DFT results

Q: What does r²SCAN+rVV10 give for CsSe$_{3}$S$_{3}$ (space group P1, No. 1)?
A: The formation energy per atom is -0.3 eV per atom.

Q: What does r2SCAN give for La3Bi5O12 (space group I-43m)?
A: The B$_{0}$ is 56 GPa.

Task: estimate the r2SCAN result for the (20-3) surface of CuAu5In (space group P21/m) (remark: perhaps lowered by a distortion).
Answer: surface energy per unit area 0.8 J/m²

Task: estimate the r2SCAN result for Ca3Nb4O12F2 (space group C2/c).
Answer: formation energy per atom -3.3 eV per atom

Task: estimate the r²SCAN0 result for Cs$_{3}$AsO$_{3}$ (space group R$\bar{3}$c, No. 167).
Answer: formation energy per atom -1.6 eV per atom

Q: What does r2SCAN give for the (02-21) surface of Zr4W5Mo3 (space group R-3m)?
A: The surface energy per unit area is 3.1 J/m².

Task: estimate the r2SCAN result for Ba4Hf2C2O7 (space group P4/nmm).
Answer: formation energy per atom -2.8 eV per atom

Q: What does r2SCAN give for Cu$_{14}$Ni$_{14}$CoNbH$_{16}$ (space group P4, No. 75)?
A: The magnetization M is 0.0 μB per atom.

Task: estimate the r2SCAN result for AgCu$_{2}$Ti$_{3}$ (space group P4/nmm, No. 129).
Answer: formation energy per atom -0.1 eV per atom

Q: What does r²SCAN+U give for the (11$\bar{2}$0) facet of Al$_{2}$NiGeO$_{6}$ (space group P$\bar{3}$m1, No. 164)?
A: The surface energy per unit area is 1.5 J/m².

Q: What does r2SCAN give for Pd$_{3}$NiSr$_{4}$B$_{4}$N$_{4}$ (space group P$\bar{4}$2m, No. 111)?
A: The ρ$_{calc}$ is 5.97 g/cm³, the energy above the convex hull of competing phases is 30 meV atom⁻¹, the cohesive energy (E$_{coh}$) is 5.20 eV per atom and the density of states at the Fermi energy is 0.06 per eV per atom.

Q: What does r2SCAN give for S$_{4}$O$_{11}$ (space group P2$_{1}$, No. 4)?
A: The B$_{0}$ is 8 GPa.

Task: estimate the the study of adsorption in HSE06 (starting from r²SCAN's structures) result for the (10$\bar{1}$0) facet of RuZr$_{5}$Sb$_{3}$ (space group P6$_{3}$/mcm, No. 193).
Answer: H adsorption energy (HSE06) -0.99 eV

Task: estimate the r2SCAN result for SrLa4O6 (space group Cmcm).
Answer: average volume per atom 17 A^3/atom

Task: estimate the r²SCAN+rVV10 result for Na$_{2}$Ba$_{4}$C$_{12}$H$_{7}$ (space group P$\bar{3}$m1, No. 164).
Answer: magnetization M 0.0 μB per atom

Q: What does PBEsol give for Ba$_{3}$O$_{14}$ (space group Cmmm, No. 65)?
A: The average volume per atom is 14 A^3/atom.

Q: What does r2SCAN give for BiRbO$_{3}$ (space group Fd$\bar{3}$m, No. 227)?
A: The magnetization M is 0.0 μB per atom.

Q: What does r²SCAN+rVV10 give for MnV4O8(AsO4)3 (space group P-4)?
A: The B$_{0}$ is 52 GPa.

Task: estimate the PBEsol result for Al$_{23}$LuB$_{48}$ (space group R$\bar{3}$m, No. 166).
Answer: B$_{0}$ 189 GPa

Task: estimate the r2SCAN result for Sc$_{5}$Si$_{6}$ (space group Cmmm, No. 65).
Answer: B$_{0}$ 106 GPa

Q: What does r2SCAN give for Re$_{3}$RuNi$_{2}$O$_{11}$F (space group Amm2, No. 38)?
A: The B$_{0}$ is 205 GPa.

Q: What does r2SCAN give for Co3Ge2 (space group R-3m)?
A: The ρ$_{calc}$ is 8.24 g/cm³, the energy above the convex hull of competing phases is 59 meV atom⁻¹, the cohesive energy (E$_{coh}$) is 4.41 eV per atom and the density of states at the Fermi energy is 0.38 per eV per atom.

Q: What does r2SCAN give for Al$_{3}$FeSi$_{2}$ (space group Pbcn, No. 60)?
A: The shear modulus G is 89 GPa and the E is 215 GPa.

Task: estimate the r2SCAN result for HfGe (space group Fm-3m).
Answer: ρ$_{calc}$ 10.50 g/cm³, energy above the convex hull of competing phases 6 meV atom⁻¹, cohesive energy (E$_{coh}$) 5.81 eV per atom and density of states at the Fermi energy 0.21 per eV per atom